According to r2SCANh, GaAgP2Se6 (P-31c) (ε_biax = +1% in the (0001) plane, all other strains zero) has a calculated energy gap of 1.44 eV. Measurements on unstrained GaAgP2Se6 (α, orthorhombic, Pbca) find a band gap of 2.6 eV.
At the r²SCAN level, Ni2TaZrGe4 (P4mm) (applied [001]–[100] shear of +3.6%) shows a calculated energy gap of 0.00 eV.
According to HSE06, RbKSc2S4 (P-6m2) has a calculated energy gap of 2.86 eV.
According to r²SCAN, Pt3Fe2Mo (P4/mmm) (biaxial ε_∥ = -1.6%, (001) plane) has a calculated energy gap of 0.00 eV.
At the HSE06 level, Al2Cr3NbC2 (P3m1) (biaxial ε_∥ = -3%, (0001) plane) shows a calculated energy gap of 0.00 eV.
At the rVV10 level, Pt2PdTa3 (P4/mmm) shows a calculated energy gap of 0.00 eV.
According to HSE06+D3(BJ), C20H28Cl2O4 (P21/c) has a calculated energy gap of 5.16 eV.
At the PBEsol0 level, cubic BaTiO3 (Pm-3m) (+1.5% shear strain between [001] and [110]) shows a calculated energy gap of 3.78 eV. When unstrained BaTiO3 (Pm-3m) is measured, the band gap is 3.41 eV (thermal gap from high-temperature equilibrium conductivity (above 600 C), conductivity minimum vs PO2).
At the HSE06 level, Tl4C2SeS5 (C2) shows a calculated energy gap of 2.47 eV.
At the HSE06+D3 level, LiH3NCl (P21) shows a calculated energy gap of 6.58 eV.
At the HSE06 level, Ga4Al2As3Sb3 (P3m1) shows a calculated energy gap of 0.36 eV.
At the r²SCAN level, Al4N2AsSb (P3m1) (at a pressure of 5 GPa) shows a calculated energy gap of 0.00 eV.